Crystal; Symmetry; Functional; Volume [Å³ per atom]
HfO8PbSi2; Pmmm; PBE; 11.0